Calculated properties

Crystal, Symmetry, Case, Functional, Remark, Result
4H-carborundum, -, "calcium substitutional on carbon (Ca_C), polytype 4H, h site of the C sublattice, charge q = +2, relaxed geometry with off-site Ca", GGA-PBEsol, "rough, as its electronic state depends on the k-points", distance from Ca to Si (the 3rd nearest Si among the neighbors of Ca and of its starting site) 2.65 Å; stretching force constant between Ca and Si (the 3rd nearest Si among the neighbors of Ca and of its starting site) 6.5 eV/Å²; distance from Ca to Si (the 4th nearest Si among the neighbors of Ca and of its starting site) 2.77 Å; stretching force constant between Ca and Si (the 4th nearest Si among the neighbors of Ca and of its starting site) 5.1 eV/Å²
Mo(NH2)3Cl2···NH3 precursor complex on the gas-phase protolysis pathway to Mo(NH2)4Cl + HCl, -, calculated as a doublet, ωB97M-V//ωB97X-D3(BJ), not checked against measurements, enthalpy at 298 K relative to the separated reactants -44.6 kJ/mol
Ge (germanium), -, "nitrogen–vacancy pair (V_Ge–N_Ge), at the measured lattice, charge -1, atom: Ge with 3 Ge at 2.49 to 2.50 Å, 2.0 Å from the defect", r2SCAN ΔSCF, such values missed their lab check; the ground state's spin is unsure; one k-point can split like atoms by about 0.3 eV, core-level Ge 2p binding-energy shift (relative to the perfect crystal) -0.98 eV; initial-state part of the Ge 2p shift (relative to the perfect crystal) -0.96 eV; final-state (screening) part of the Ge 2p shift (relative to the perfect crystal) -0.02 eV
"Ca-site co-substituted CaTiO3 perovskite (1 La + 1 Na, 8-f.u. cell)", -, "lowest-energy configuration found, zero stress, space group Pm, pseudocubic axes a ≤ b ≤ c, single-domain response at 0 K and constant strain", r2SCAN+rVV10 with PBEsol's Born charges and ε∞, "this method missed its lab check; the perovskite cell's tilts and polarity may come from its cation order; the cell is polar, so this may be a frozen ferroelectric's response; its force constants are noisier than usual; r2SCAN+rVV10 overestimates undoped CaTiO3's permittivity", lowest principal static permittivity 90.0; middle principal static permittivity 158; highest principal static permittivity 296
glassy CaMgSi2O6, -, "reaction Ca-O + NH3 → Ca-NH2 + H-O of one molecule with one Ca-O bond, attack at Ca in 7-fold O coordination, breaking a typical 2.41 Å bond to O, which has 1 Si and 3 Ca nearest neighbors and bond angles of 98°, 101° and 161° with that bond", rev-vdW-DF2 on r2SCAN+rVV10 geometries, not checked against measurements; a learned potential made the glass; other bonds change too; the search is unsure in glasses with a metal; includes a lasting rearrangement of the glass, energy of the molecule beside the bond before it reacts (relative to the free gas and the empty glass) 0.14 eV
"antipolar orthorhombic (Pbca) HfO2 doped with 6.25 cat.% In, charge-compensated by oxygen vacancies on 1.56% of the O sites", -, "film constrained in plane to the (001) net of the polar phase, biaxially strained by +2%, own lowest-energy orientation, alloy modeled by one Hf30In2O63 SQS", r²SCAN, not checked against measurements, energy relative to the polar Pca21 film -17.2 meV per formula unit
wurtzite AlN, P63mc, "S on N's site, charge 0, spin 1/2, about Cs symmetry, nucleus: N with 4 Al at 1.86 to 1.90 Å, 1.88 Å from the atom with the most spin, mean of 2 alike", HSE, -, net p spin on the atom (in its PAW sphere) 0.027 electrons
BN, F-43m, "interstitial K, in the growth that favours it most, with chemical potentials relative to the elements of 0 eV for K", r2SCAN with HSE06 band edges, a lower state may be missing; not converged with the cell's size; not checked against measurements, formation energy with Fermi level at valence band top (charge +1) 20.18 eV; formation energy with Fermi level in mid gap 23.07 eV
"breaking of the Al-N bond in a cluster model of AlN, Al(OH)F(H2O)-NHAl(OH)2(H2O), on reaction with H3PO4 in the aqueous phase", -, "microsolvated by 3 extra waters, 1 mol/L etchant, metal binds the entering ligand first", ωB97M-V/SMD//B3LYP-D4, "this method missed its lab check; includes the metal's uptake of water; the metal may hold too few waters; forms with a further bridge, which can be much lower, were left out", electronic energy of the reactant complex relative to the separated reactants -116.1 kJ/mol; electronic energy of the first transition state relative to the separated reactants (Al-O forms) -104.8 kJ/mol; electronic energy of the intermediate relative to the separated reactants (with the bond whole and a new group other than water on the metal) -166.3 kJ/mol; electronic energy of the product complex relative to the separated reactants -207.4 kJ/mol
HCOOH* → COOH* + H* on Ru(10-15) with 1.2 chd per nm², -, "1.69 nm² cell, chd: 1,3-cyclohexadiene", RPBE//rev-vdW-DF2, any barrier to entering the layer is left out; the saddle is mainly another motion than the bond's breaking, energy of the transition state relative to the gas-phase reactant -0.24 eV
(101)-oriented alpha-cristobalite SiO2 with 4.9 Q3 Si-OH surface sites per nm², -, "band of the Ru-C stretch of CH bonded to two C and Ru (one mode per cell) at the reacting site before the step O-Ru(C5H5)* + H2O + H2O → O-Ru(OH)* + CpH + H2O (earlier: RuCp2 binds at O-H and loses Cp as CpH), A_cell = 1.6 nm²", rev-vdW-DF2, "not checked against measurements; less sure, as it couples to atoms that were held", "infrared intensity (per cell, field normal to the surface) 0.1 km/mol"
Mo on Pt(111)-supported pseudomorphic bilayer Ag (one adatom), -, -, RPBE, not checked against measurements; the added element's arrangement is assumed, hopping diffusion barrier in the easiest direction 0.008 eV
gas-phase dissociative electron attachment e⁻ + FeCp(CO) → FeCp⁻ + CO, -, -, CCSD(T)//ωB97X-D3(BJ), not checked against measurements; some of this molecule's thresholds have a large triples correction, thermochemical threshold energy at 0 K 0.99 eV
amorphous In-Ga-Zn-O (In:Ga:Zn = 1:1:2), -, "O atom (neighbours Zn at 1.87 Å (which has 3 O), Zn at 2.06 Å (4 O), In at 2.23 Å (5 O), In at 2.30 Å (5 O); 3.11 Å from the defect) at an O vacancy (charge +2; the missing O was bonded to 2 In and 2 Zn; nearest metals Zn at 2.3 Å, In at 2.3 Å, In at 2.4 Å, Zn at 2.9 Å and Zn at 3.2 Å)", LAK ΔSCF on r2SCAN geometries, "not checked against measurements; a learned potential made the glass; includes a lasting rearrangement of the glass; without the cell's charged background, about 0.2 eV higher per unit of positive charge", core-level O 1s binding-energy shift (relative to its element's mean in the defect-free film) 0.45 eV
"Hf0.5Zr0.5O2 (polar orthorhombic, No. 29) doped with Ge and Ce on 6.25% and 6.25% of the cation sites respectively", -, "zero stress, single Hf14Zr14Ge2Ce2O64 SQS cell, homogeneous polarization switching with polar and spacer layers interchanged", r²SCAN, not checked against measurements; another path to the same state is lower, switching barrier 31.2 meV per formula unit
Nb_4 cluster adsorbed on Mo(110), -, unreacted with the surface, GGA-PBEsol, the same calculation in r2SCAN+rVV10 missed its lab check, energy of the heaped or upright form less the flat-lying form 2.72 eV